Q: What does HSEsol give for a film with its surfaces parallel to the (110) planes of Hf4C3N (about 11 Å thick ({100} on the underlying cubic axes), with Ge for the outermost C)?
A: The density of states within about 0.2 eV of the Fermi level is 0.236 states/eV per atom.

Q: What does HSEsol give for a (110)-oriented surface of Sc2CuS (scandium copper sulfide) (space group Cmcm) (10.5 Å film)?
A: The density of states within about 0.2 eV of the Fermi level is 0.483 states/eV per atom.

Q: What does r²SCAN+D3(BJ)-ATM give for a (010)-oriented surface of Ti5Nb intermetallic (space group Amm2) (9.8 Å film)?
A: The density of states within about 0.2 eV of the Fermi level is 1.266 states/eV per atom.

Q: What does optB86b-vdW give for a (10-10)-oriented surface of Mg4Rh2Ag3 intermetallic (space group P-3m1) (7.7 Å film)?
A: The density of states within about 0.2 eV of the Fermi level is 0.435 states/eV per atom.

Task: estimate the r2SCAN meta-GGA result for Y2ScCu3 intermetallic (space group P4/mmm).
Answer: density of states within about 0.2 eV of the Fermi level 0.588 states/eV per atom

Task: estimate the DFT (PBEsol) result for the (100) surface of ScNiCu (space group Cmcm) (5.9 Å film).
Answer: density of states within about 0.2 eV of the Fermi level 0.600 states/eV per atom

Q: What does optB88-vdW give for SrMg2Zn2 intermetallic (space group I4/mmm)?
A: The density of states within about 0.2 eV of the Fermi level is 0.606 states/eV per atom.

Q: What does HSEsol give for Ca5Au4Ge (calcium gold germanide) (space group P4/mmm)?
A: The density of states within about 0.2 eV of the Fermi level is 0.493 states/eV per atom.